| Crystal | Space group | System | Method | Remark | Result |
|---|---|---|---|---|---|
| HfTiCu | P4/nmm | - | DFT (PBEsol) | without LO-TO splitting | ω$_{max}$(Γ) 292 cm-1 |
| BaPt$_2$As | I$\bar{4}$2d | at 0.5 GPa | BEEF-vdW | doubtful | density of states N(E) averaged over approximately E$_F$ ± 0.2 eV 0.310 states/eV per atom |
| InZn$_2$ | R$\bar{3}$m | - | DFT (PBEsol) | - | ρλ figure of merit for basal-plane transport 8.440 10⁻¹⁶ Ω m²; c-axis resistivity–mean free path product 10.65 10⁻¹⁶ Ω m² |
| ordered Mg$_{0.5}$Hg$_{0.5}$SiP$_2$ | I$\bar{4}$ | - | HSE06 hybrid DFT | - | V/N 21 Å³/atom |
| MnFeAl$_2$ | P4/mmm | - | DFT-LDA | - | lowest zone-center optical phonon frequency (negative if imaginary) 221.9 cm-1 |
| BaSrSbI | R3m | - | optB88-vdW | - | bulk modulus B$_0$ 24 GPa |
| CaB2SiS6 | P1 | - | HSE06 hybrid DFT | - | theoretical energy band gap 3.7 eV |
| CsNaPdH2 | R3m | - | HSEsol | - | theoretical energy band gap 2.3 eV |
| Ir$_2$Cu$_2$Ni | R$\bar{3}$m | - | optPBE-vdW | - | density of states N(E) averaged over approximately E$_F$ ± 0.2 eV 0.990 states/eV per atom; maximum local spin moment 0.088 μB |
| NaInSe$_2$ | P$\bar{3}$m1 | - | r2SCAN meta-GGA | - | unit-cell parameter a 3.980 Å; cell parameter along the c axis 7.058 Å; ρ$_{calc}$ 5.072 g cm⁻³; average nearest-neighbour interatomic distance 2.839 Å; Se–neighbour distance averaged over the 6 closest atoms 2.902 Å |
| AuInBi | P63mc | - | HSE06 hybrid DFT | - | V/N 27 Å³/atom |
| D0a TiCu$_3$ | - | - | r2SCAN meta-GGA | - | longest center-to-vertex distance in the Ti coordination polyhedron 2.693 Å |